First-principles data

At the r2SCAN on HSE06 geometries level, a zinc-on-lanthanum substitution in hexagonal La2O3 (space group P-3m1, trigonal) (charge 0, spin 1/2, about Cs symmetry, nucleus: La with 7 O at 2.32 to 2.84 Å, 5.28 Å from the atom with the most spin, mean of 2 alike) (remark: a lower, rearranged state exists; the isotropic part lacks core polarization) shows an A_iso(¹³⁹La) of 3.68 MHz and an anisotropic HF constant b of ¹³⁹La (defined by A∥ = a + 2b) of 1.65 MHz.